{"compound": "V2Cl3Br3", "system": "two-dimensional crystal", "method": "HSE06 hybrid DFT", "remark": "doubtful: the cells may differ in a second way, such as a distortion that only some of them made, so their differences needn't come from the stated change", "ionization potential [eV]": 7.41}